{"compound": "NaInSe2", "space_group": "R-3m", "system": "+3.6% (0001) biaxial strain", "method": "DFT-PBEsol", "bulk elastic modulus [GPa]": 33}
{"compound": "LuPd3", "space_group": "Pm-3m", "method": "PET-OMAD-S (machine-learned potential)", "bulk elastic modulus [GPa]": 153}
{"compound": "IrCuAl2", "space_group": "P4/mmm", "method": "DFT (LDA)", "bulk elastic modulus [GPa]": 192}
{"compound": "RhPtRuAl3", "space_group": "P4mm", "method": "DFT-PBEsol", "bulk elastic modulus [GPa]": 213}